DFT results

With DFT-r2SCAN, we obtain for La2Ge3Si (#69) a states at the Fermi level of 0.53 per eV per atom.
With DFT-r2SCAN, we obtain for RuIrP (F-43m) a states at the Fermi level of 0.81 per eV per atom.
With DFT-r2SCAN, we obtain for In7Ag12Ba2 (#174) a states at the Fermi level of 0.29 per eV per atom.
Calculations on GaAu14Cu (#38) with DFT-r2SCAN yield a states at the Fermi level of 0.30 per eV per atom.